First-principles data

We ran DFT-PBE on Zn substituting for Al (Zn_Al) (site 1 of 2) in AlGaInP3 (space group No. 156) (1/6 substitution) (remark: doubtful: it includes the strain energy of another functional's geometry) and found that its substitution energy is 1.30 eV.

When Cl substituting for O (Cl_O) (site 3 of 3) in AsLi3O4 (space group No. 31) (1/16 substitution) is calculated with MACE-MPA-0 (machine-learned potential), the substitution energy is 2.69 eV.

When In substituting for Ge in LaAl2Ge2 (space group P-3m1) (1 in 12) is calculated with DFT-PBE, the substitution energy is 0.99 eV.

We ran PET-OMat-S (machine-learned potential) on Mn substituting for Nb in TaNbCoAl (space group F-43m) (1 in 8) and found that its substitution energy is -1.84 eV.

When Nb substituting for Hf (Nb_Hf) in rock-salt HfN (space group No. 225) (1/27 substitution) is calculated with PET-MAD-S 1.6 (machine-learned potential), the substitution energy is 1.15 eV.

We ran DFT-PBEsol on Zr substituting for Th (Zr_Th) in B6Th (space group No. 221) (1/4 substitution) (remark: doubtful) and found that its substitution energy is 2.54 eV.

We ran DFT (LDA) on Sn substituting for Ti (Sn_Ti) (site 2 of 2) in HfN4Ti3 (space group No. 166) (1/12 substitution) (remark: doubtful: it includes the strain energy of another functional's geometry) and found that its substitution energy is 7.55 eV.

We ran DFT-PBEsol on Ga substituting for Cd (Ga_Cd) in AsCd2P3 (space group No. 5) (1/8 substitution) and found that its substitution energy is 0.38 eV.

When Y substituting for Zn (Y_Zn) (site 2 of 5) in CdO6Zn5 (space group No. 156) (1/15 substitution) is calculated with DFT-PBEsol (remark: doubtful: it includes the strain energy of another functional's geometry), the substitution energy is -4.03 eV.

When Sn substituting for In (Sn_In) (site 3 of 3) in GaIn3O6 (space group No. 146) (1/12 substitution) is calculated with revPBE (remark: doubtful: it includes the strain energy of another functional's geometry), the substitution energy is 0.46 eV.

When B substituting for Si (B_Si) (site 2 of 2) in coesite (O2Si) (1/8 substitution) is calculated with SevenNet-0 (machine-learned potential), the substitution energy is 4.00 eV.

When vanadium substituting for Si in willemite-II N4Si3 (1/12 substitution) is calculated with DFT-PBEsol (remark: doubtful: it includes the strain energy of another functional's geometry), the substitution energy is 1.92 eV.

We ran MACE-MPA-0 (machine-learned potential) on Sn substituting for Bi (Sn_Bi) in BiO3Ru (space group No. 161) (1/6 substitution) and found that its substitution energy is 0.04 eV.

When W substituting for Zr (W_Zr) in H4TiZr (space group No. 12) (1/4 substitution) is calculated with DFT-PBEsol, the substitution energy is 2.39 eV.

We ran PET-OMat-S (machine-learned potential) on Ga substituting for Pt (Ga_Pt) in Cs2I6Pt (space group No. 225) (1/4 substitution) and found that its substitution energy is -0.30 eV.

We ran PET-OMat-S (machine-learned potential) on Nb substituting for Mo (Nb_Mo) in MoSe3TaTe (space group No. 156) (1/4 substitution) (remark: doubtful: it includes the strain energy of another functional's geometry) and found that its substitution energy is -0.62 eV.

We ran PBE+D3(BJ) on Br substituting for Se (Br_Se) in GaInSeTe (space group No. 160) (ε_biaxial = -2.4%, strain plane (0001) in the ordered-cell basis, doping level 1/7) (remark: doubtful) and found that its substitution energy is 0.40 eV.

We ran PET-MAD-S 1.6 (machine-learned potential) on Bi substituting for S (Bi_S) (site 1 of 3) in MoS3SeTa (space group No. 156) (1/12 substitution) (remark: doubtful: it includes the strain energy of another functional's geometry) and found that its substitution energy is 2.73 eV.

We ran SCAN on Ba substituting for La (Ba_La) in LaRu3Si2 (space group No. 191) (1/6 substitution) (remark: doubtful: it includes the strain energy of another functional's geometry) and found that its substitution energy is 1.00 eV.

We ran PET-MAD-S 1.6+D3(BJ) (machine-learned potential) on As substituting for Se (As_Se) (site 2 of 5) in Mo4Se5Te3 (space group No. 156) (1/15 substitution) and found that its substitution energy is 0.89 eV.

When N substituting for O (next to 2 Al and 2 Sc) in ScAlO3 (space group R32) (1 in 24) is calculated with DFT-r2SCAN (remark: doubtful: it includes the strain energy of another functional's geometry), the substitution energy is 5.71 eV.

We ran SevenNet-l3i5+D3(BJ) (machine-learned potential) on O substituting for N (O_N) (site 5 of 6) in BLaN2 (space group No. 2) (1/12 substitution) and found that its substitution energy is -2.90 eV.

We ran PET-MAD-S 1.6 (machine-learned potential) on Al substituting for Ge (Al_Ge) in GeIrPd (space group No. 129) (1/8 substitution) and found that its substitution energy is -0.58 eV.

When Se substituting for As (Se_As) (next to 1 Al and 3 Ga) in AlAs3Ga2 (space group No. 8) (biaxial ε_∥ = -1% on (001), doping level 1/15) is calculated with DFT-PBEsol, the substitution energy is 0.37 eV.

We ran DFT-PBE on Bi substituting for Ge in half-Heusler TiPtGe (space group F-43m) (1 in 8) and found that its substitution energy is 1.93 eV.

We ran DFT-PBEsol on P substituting for Ge (P_Ge) (site 1 of 5) in Ge5Si9 (space group No. 160) (1/15 substitution) and found that its substitution energy is 0.30 eV.

We ran MACE-MPA-0+D3(BJ) (machine-learned potential) on Pb substituting for Li (next to 5 Li and 4 N) in Li16Nb2N8O (space group R-3) (1 in 16) and found that its substitution energy is 3.78 eV.

When O substituting for C (O_C) (site 2 of 3) in C5Ti8 (space group No. 166) (1/10 substitution) is calculated with SevenNet-l3i5 (machine-learned potential), the substitution energy is -2.56 eV.

When Si substituting for Ga (Si_Ga) in AlGaLi2O4 (space group No. 12) (1/4 substitution) is calculated with PET-OMat-S (machine-learned potential), the substitution energy is 0.05 eV.

We ran DFT (LDA) on Fe substituting for Cu (Fe_Cu) in AgAl6Cu (space group No. 123) (1/4 substitution) and found that its substitution energy is -0.38 eV.

We ran DFT-PBE on Fe substituting for Co (Fe_Co) in CoGa5Y (space group No. 123) (1/4 substitution) and found that its substitution energy is 0.40 eV.

We ran DFT-r2SCAN on Ga substituting for Al (Ga_Al) in AlCu (space group No. 166) (1/16 substitution) (remark: doubtful: it includes the strain energy of another functional's geometry) and found that its substitution energy is 0.24 eV.